First-principles data

According to DFT-HSE06, AuOCl in R-3 has a computed smallest valence-to-conduction band separation at the same k-point of 2.54 eV. At the r2SCAN+U level, monoclinic CuMnO2 in C2/m shows a magnetization M of 0.00 μB per atom.